Simulation summary

rhombohedral ordered Cs2Hg0.5Cd0.5Te (space group R-3m) / PBE / atomic volume: 47.6 Å^3/atom
monoclinic ordered Si0.5Sn0.5 (space group P2/c) / PET-OMAD-S (machine-learned potential) / ΔH_f: 0.21 eV per atom
tetragonal N8SiZr5 (space group I-4) / PBE / calculated min. direct gap: 1.573 eV
NiCu4Sn (space group P63mc) / PBE / magnetic moment per atom: 0.00 Bohr magnetons per atom
tetragonal N2Rb (space group I4/mmm), (100) biaxial strain, ε = +1.5% / PET-OMat-S (machine-learned potential) / frequency of the lowest Γ-point optical mode (negative values denote imaginary frequencies): 139.9 cm⁻¹
cubic SnTiO3 (space group Pm-3m), on the lattice of PbTiO3 / r2SCAN / mean nearest-neighbour distance: 2.131 angstrom / average Sn-site bond length (12 nearest neighbors): 2.783 angstrom
SiGe (space group Cm), +3% shear strain between [010] and [001] / PBE / mean nearest-neighbour distance: 2.402 angstrom / minimum distance from Si to its nearest neighbors: 2.364 angstrom / d_max from Si to its first coordination shell: 2.443 angstrom
S4Se4Sn3Zr, two-dimensional (2D) nanosheet / HSE06@PBE / calculated band gap: 1.01 eV
monoclinic HfTe4V (space group P2/m) / WC (remark: doubtful: it includes the strain energy of another functional's geometry) / ΔH_f: -0.53 eV per atom
orthorhombic Nb2O5 (space group Pmmn) / PBE / calculated min. direct gap: 3.076 eV [measured: Nb2O5 (orthorhombic, Pbam): band gap = 3.5 eV]
trigonal ordered In0.5Al0.5Sb (space group P3m1) / PBEsol / lattice parameter a: 4.470 angstrom / unit cell dimension c: 7.363 angstrom / crystallographic density D_x: 5.022 g cm⁻³ / mean nearest-neighbour distance: 2.710 angstrom / minimum distance from Sb to its nearest neighbors: 2.675 angstrom / d_max from Sb to its first coordination shell: 2.823 angstrom
Pb2ZrSnS6 (space group Cm) / r2SCAN / ΔH_f: -0.83 eV per atom
orthorhombic ordered PtGe0.5Si0.5 (space group Pmc2_1), ε_[010] = -3%, uniaxial / PBE / lattice parameter a: 3.746 angstrom / lattice constant b: 5.915 angstrom / unit cell dimension c: 5.782 angstrom / crystallographic density D_x: 12.72 g cm⁻³ / mean nearest-neighbour distance: 2.446 angstrom / minimum distance from Ge to its nearest neighbors: 2.516 angstrom
hexagonal InS (space group P-6m2) / r2SCAN+rVV10 / energy per atom referenced to the P63/mmc structure: 0.18 meV per atom
ReS3SeW, two-dimensional (2D) nanosheet / PBE / DOS within ~0.2 eV of E_F: 0.541 states/eV per atom
monoclinic AsS6TaV2 (space group Cm) / PBE+D3(BJ) / average Ta-site bond length (3 nearest neighbors): 2.432 angstrom